With r2SCAN+rVV10, we obtain for silver replacing hafnium (Ag_Hf) in 1T-hafnium(IV) sulfide in P-3m1 a shortest Ag–S separation, defect charge +1 of 2.48 Å, an off-center distance of the Ag dopant, charge state +1 of 0.01 Å, a shortest Ag–S separation, defect charge 0 of 2.46 Å, an off-center distance of the Ag dopant, charge state 0 of 0.00 Å, a shortest Ag–S separation, defect charge -2 of 2.56 Å and an off-center distance of the Ag dopant, charge state -2 of 0.00 Å.